DFT results

compound, system, functional, remark, excess of α over β electrons at an interatomic distance of 1.6 Å
Os + Pb system (two neutral atoms in free space), "spin-polarized (unrestricted), lowest state found", scalar-relativistic CCSD(T), unlike r2SCAN's, 0.00